Formula; System; Method; Remark; Result
low-density amorphous structure of InGaZnO4 at 5.24 grams per cubic centimetre; "O atom (neighbours Zn at 1.98 Å (which has 4 O), Zn at 2.00 Å (5 O), In at 2.07 Å (5 O), In at 2.29 Å (4 O); 2.69 Å from the defect) at interstitial H (charge -1; as H on metal; nearest metals In at 1.8 Å, In at 2.9 Å, Zn at 3.3 Å, In at 3.4 Å and Zn at 3.5 Å)"; r2SCAN ΔSCF; "not checked against measurements; a learned potential made the glass; usually not the lowest form at this charge; without the cell's charged background, about 0.2 eV higher per unit of positive charge"; O 1s core-level binding energy shift relative to the O average in the defect-free film -0.49 eV
α-cristobalite SiO2(101) surface with 4.9 single silanol groups per nm²; "O atom (in CH2O; bonded to C, and to Si of the surface) of reacted HCHO (turned into CH3O2 (with OH from the slab, on Si)), adsorption density 0.61 nm⁻²"; PBEsol ΔSCF on r2SCAN+rVV10 geometries; "not checked against measurements; other products may be lower"; O 1s XPS chemical shift referenced to the O atom bonded to C in the free HCHO molecule -1.48 eV